Calculated properties

NiPd4Cu4 (I4/mmm) was studied in DFT (r2SCAN), where its ΔH$_{f}$ equals -0.07 eV atom⁻¹.

Sc2V3O8 (P-1) was studied in r2SCAN+U, where its ΔH$_{f}$ equals -3.06 eV atom⁻¹.